Simulation summary

Crystal & Symmetry & Case & Theory & WF [eV] \\
\hline
La$_{2}$MgCa & P4/mmm & (110) facet, 8.5 Å film & HSE03+SOC & 2.9 \\
SrPd2Sb & Pnma & (100) surface, 11.6 Å film & TM & 4.2 \\
NiCaBa & P2$_{1}$/m & (010) facet, 6.2 Å film & PBEsol & 2.5 \\
Au$_{3}$Ba$_{4}$ & R-3m & (0001) facet, 9.1 Å film & r2SCAN & 2.2 \\
GaCo$_{2}$Nb$_{2}$Sb & I-42d & (110) facet, 6.1 Å film & r2SCAN & 4.2 \\
Zr3Ti3Ge2Si & P-62m & (10-10) surface, 18.2 Å film & PBEsol & 3.6 \\
Mn$_{2}$TaHf & P4/mmm & (110) facet, 6.5 Å film & PBEsol & 4.5 \\
InCu$_{2}$Ca & Pmma & (001) facet, 14.3 Å film & HSE06 & 3.5 \\